Calculated properties

r2SCAN gives Ge (Fd-3m) substitutionally doped with 1.4×10²¹ cm⁻³ Tl (3.12 at.%) (periodic charge-neutral doping, pristine r2SCAN lattice constants, SOC not included, using the L-valley conduction band edge) (remark: not checked against measurements) an energy of the conduction valley at Γ relative to the band edge (undoped host) of -0.062 eV, a change on doping in the energy of the conduction valley at Γ relative to the band edge of -0.007 eV, an energy of the conduction valley at 0.81 of the way from Γ to X relative to the band edge (undoped host) of 0.346 eV and a change on doping in the energy of the conduction valley at 0.81 of the way from Γ to X relative to the band edge of -0.001 eV. ωB97M-V//r2SCAN+rVV10 predicts that H2 adsorbed on β-Si3N4(0001) with 6.0 OH and 6.0 NH per nm², carrying the product of O-H* + MoO2(acac)2 → O-MoO2(acac)* + Hacac (simulation cell cross-section 1.50 nm²) (remark: not checked against measurements; the slab has a lower form) has a molecular adsorption energy (negative if bound) of -0.05 eV. r2SCAN+rVV10 predicts that Si-doped tetragonal HfO2 (P42/nmc) with 6.25% of the cation sites substituted (in-plane lattice fixed to the polar phase's (001) plane at -2% biaxial strain, most stable orientation of this phase, one Hf30Si2O64 special quasirandom structure) (remark: the tetragonal cell is distorted, and is tetragonal only on average) has an effective coordination number of Si of 4.0, a mean bond length of Si of 1.663 Å, an effective coordination number of Hf of 6.4, a mean bond length of Hf of 2.115 Å, an effective coordination number of O of 3.0 and a mean bond length of O of 2.060 Å. rev-vdW-DF2 on r2SCAN+rVV10 geometries gives one V atom on suspended single-layer 1H-WS2 with a vacancy cluster of one W plus its six nearest-neighbour S atoms (remark: the same calculation in r2SCAN+rVV10 missed its lab check; the empty opening is metastable) a binding energy (at its deepest site, against the free atom, positive if bound) of 6.91 eV and an energy relative to an adatom on the pristine sheet (at its deepest site) of -4.70 eV. r2SCAN+rVV10 gives H/Ir(111) with 23.6 H atoms nm⁻² adsorbed on the originally clean surface (0.76 nm^2 surface supercell) a number of broken back bonds in the cell of 0.0. r2SCAN+rVV10 gives the band of the bend of GeH bonded to two Ge (the higher in wavenumber of 2 such; one mode per cell) at the reacting site after the step GeH3* → GeH* + H2(g) (at two bonded surface atoms (Ge-GeH3 and Ge-H)) on otherwise hydrogen-covered germanium (110) face (supercell cross-section 1.4 nm²) (remark: not checked against measurements; this method's intensities are noisy on Si and Ge, and weak ones by twofold or more; the product may have lower forms) an infrared intensity (per cell, field normal to the surface) of 3.0 km/mol. HSE06 gives a Si atom (bonded to 3 O at 1.70 to 1.75 Å and 1 Hf at 2.90 Å; 1.4 Å from the defect's centre; 0.6 Å into the amorphous SiO2 from the interface) at an O vacancy (charge -1; spin moment 1 μB; 0.2 Å into the monoclinic HfO2 from the interface) in a stack of HfO2 (monoclinic, (001) orientation) on SiO2 (amorphous) (remark: one small model of the interface) an intrinsic-atomic-orbital (IAO) charge of Si (ground state) of 0.96 e. detailed balance with unit sticking on optB88-vdW//rev-vdW-DF2 predicts that CH3C(CH3)C(CH3)CH3 adsorbed on Ru(10-11) (remark: the same calculation in rev-vdW-DF2 missed its lab check on binding energies) has a log10 of the desorption rate constant in s⁻¹ (200 °C) of 2.9, a log10 of the desorption rate constant in s⁻¹ (300 °C) of 5.7 and a log10 of the desorption rate constant in s⁻¹ (400 °C) of 7.5. r2SCAN+rVV10 on rescaled rev-vdW-DF2 geometries gives W in place of one Mo atom 2.3 Å below the stepped Mo(321) surface (remark: the same calculation in rev-vdW-DF2 missed its lab check on pure metals) a substitution energy (W taken from solid W, Mo returned to solid Mo) of 0.00 eV and a segregation energy (from the like site 4.0 Å deep, negative if this site is favored) of -0.01 eV. harmonic transition-state theory on r2SCAN+rVV10//rev-vdW-DF2 gives the surface reaction Al(CH3CH(CH2)CH3)Cl2(ads) → AlCl2(ads) + CH3CH(CH2)CH3(ads) on IrAl(110), Al/Ir-terminated (remark: the same calculation in rev-vdW-DF2 missed its lab check on barriers; an earlier saddle may be higher) a log10 of the forward rate constant in s⁻¹ (200 °C) of 13.0, a log10 of the forward rate constant in s⁻¹ (300 °C) of 12.9, a log10 of the forward rate constant in s⁻¹ (400 °C) of 12.8, a log10 of the backward rate constant in s⁻¹ (300 °C, per site at unit coverages) of 10.1 and a log10 of the reaction probability per collision from the gas (300 °C) of 0.0. HSE06-D3//r2SCAN+rVV10 predicts that CO2 on the fully Si–CH3 terminated Si(111) surface (not dissociated, surface concentration 0.87E14 cm-2) (remark: not checked against measurements; at best metastable, as a reacted form is lower in r2SCAN+rVV10) has an adsorption energy (negative if bound) of -0.14 eV. optB88-vdW//rev-vdW-DF2 predicts that the reaction SiCl2F2* → SiClF2* + Cl* on Si-terminated CoSi2(111) (remark: the same calculation in rev-vdW-DF2 missed its lab check) has an activation barrier from the adsorbed reactant of 1.13 eV and an energy of the transition state relative to the gas-phase reactant of 0.71 eV.